Calculated properties

Si(111) surface with every top-layer Si capped by one OH, after 7.8 OH per nm² are exchanged for F, 1.15 nm² supercell; r2SCAN+rVV10; mean Bader charge before modification of surface Si bonded to 1 F of the added atoms: 0.88 e; mean Bader charge of surface Si bonded to 1 added F, after modification: 0.88 e; mean d(Si–Si) of intact back bonds, pre-modification, surface Si receiving 1 added F: 2.351 Å; average backbond length to Si after the modification for surface Si bound to 1 of the added F (intact backbonds only): 2.344 Å
1.6 Cl atoms nm⁻² on initially bare Si0.5Ge0.5(100) with p(2×2) buckled dimers, 1.23 nm² supercell; r2SCAN+rVV10 (remark: one random arrangement of the alloy); mean Bader charge before modification of surface Si bonded to 1 Cl of the added atoms: -0.06 e; mean Bader charge of surface Si bonded to 1 added Cl, after modification: 0.73 e; ⟨d⟩ before modification (intact back bonds to Ge and Si, surface Si receiving 1 added Cl): 2.379 Å; post-modification mean length of intact back-bonds to Ge and Si at surface Si sites with 1 added Cl: 2.414 Å
HCl-covered Cu2O(111) (14.5 HCl/nm², initially bare), 1.24 nm² supercell; r2SCAN+rVV10 (remark: a rebuilt layer, which a real surface needn't reach); ⟨q_Bader⟩ before modification, lifted surface Cu bonded to 3 added Cl: 0.58 e; mean net Bader charge after modification, lifted surface Cu atoms bonded to 3 added Cl atoms: 0.57 e; ⟨d_Cu–Cu⟩ of intact back bonds prior to surface modification (lifted surface Cu bearing 3 added Cl): 2.487 Å; mean length after the modification step of the back bonds to copper that remain intact, at a lifted surface copper atom bonded to 3 of the added chlorine atoms: 2.670 Å
initially bare ZrN(100), after replacing 4.8 N per nm² by 3 Cl each, 0.84 nm² cell; r2SCAN+rVV10 (remark: a rebuilt layer, which a real surface needn't reach); ⟨q_Bader⟩ before modification, lifted surface Zr bonded to 4 added Cl: 1.99 e; mean net Bader charge after modification, lifted surface Zr atoms bonded to 4 added Cl atoms: 2.17 e; d_avg of uncleaved zirconium–nitrogen back bonds before the surface is modified (surface Zr subsequently raised and coordinated by 4 added Cl): 2.293 Å; avg. Zr–N backbond length, post-modification (intact bonds only, raised surface Zr with 4 added Cl attached): 2.161 Å